1. Ba2SeF2 (I4/mmm): vdW-DF-cx cell volume per atom 23.7 Å3/atom
2. rhombohedral Cd₆S₅Se (#160): PET-OMAD-S (machine-learned potential) cell volume per atom 25.3 Å3/atom
3. hexagonal Ti₂InO (#194): PBEsol cell volume per atom 14.0 Å3/atom
4. tetragonal B₂PAs (#115), at 4 GPa: r²SCAN cell volume per atom 12.3 Å3/atom
5. tetragonal BaRu₂P₂ (#139): PBEsol cell volume per atom 19.2 Å3/atom
6. tetragonal Sr₃BN₃ (#123): r²SCAN+SOC cell volume per atom 17.5 Å3/atom
7. NiCoSe2 (R-3m): PBEsol cell volume per atom 17.0 Å3/atom
8. Ta2V3 (Fmmm), at 8 GPa: HSE06 cell volume per atom 14.6 Å3/atom
9. tetragonal GeSi₃ (#122): MACE-MPA-0 (machine-learned potential) cell volume per atom 21.1 Å3/atom
10. monoclinic Li₂Hg₂TeSe (#12): PBEsol cell volume per atom 25.1 Å3/atom
11. tetragonal Y₂BiO₂ (#139): PBEsol cell volume per atom 19.7 Å3/atom
12. rhombohedral Cd₆MgS₇ (#160): rev-vdW-DF2 cell volume per atom 25.6 Å3/atom
13. SnSi4C5 (R3m): GFN1-xTB (tight binding) cell volume per atom 11.6 Å3/atom
14. cubic PtAg₃ (#221), +2% uniaxial strain along [001]: r²SCAN cell volume per atom 16.7 Å3/atom
15. orthorhombic InGa₃As₂Sb₂ (#38), at 6 GPa: PBEsol+D3 cell volume per atom 24.9 Å3/atom
16. trigonal HgMg₃Se₃Te (#156): r²SCAN+rVV10 cell volume per atom 28.2 Å3/atom
17. B8 aluminum monophosphide, at 2 GPa: r²SCAN cell volume per atom 15.7 Å3/atom
18. tetragonal NbAl₂Mn₃ (#123): PET-OMat-S (machine-learned potential) cell volume per atom 13.5 Å3/atom
19. LiAgF2 (P63/mmc): r²SCAN cell volume per atom 10.9 Å3/atom
20. tetragonal SrCuTeF (#129): r²SCAN cell volume per atom 20.7 Å3/atom
21. tetragonal MgHg₄STe₄ (#119): r²SCAN cell volume per atom 33.1 Å3/atom
22. antiperovskite La₃InO (#221), +2.25% uniaxial strain along [110]: r²SCAN+D4 cell volume per atom 26.4 Å3/atom
23. In3Al2AsSb4 (R3m), at 2 GPa: HSE06 cell volume per atom 30.2 Å3/atom
24. ScAuAg (I4mm), -2% uniaxial strain along [110]: LDA cell volume per atom 17.2 Å3/atom
25. tetragonal MgVGe (#129): BLYP cell volume per atom 17.6 Å3/atom
26. monoclinic CdZn₂SeS₂ (#9): Stillinger-Weber (force field) cell volume per atom 22.5 Å3/atom
27. trigonal SnGeSSe₃ (#156): BEEF-vdW cell volume per atom 26.8 Å3/atom
28. In5PSb4 (R3m), -1.5% biaxial strain in the (0001) plane: HSE06 cell volume per atom 32.4 Å3/atom
29. rhombohedral Na₂HgSnCl₆ (#146): HSE06 cell volume per atom 27.1 Å3/atom
30. trigonal In₃Al₂GaSb₆ (#157), -0.75% biaxial strain in the (0001) plane: r²SCAN cell volume per atom 31.8 Å3/atom
31. triclinic Ag₂CdZn₃AlGaS₈ (#1): r²SCAN cell volume per atom 21.2 Å3/atom
32. tetragonal Ag₄Sn (#87): HSE06 cell volume per atom 18.8 Å3/atom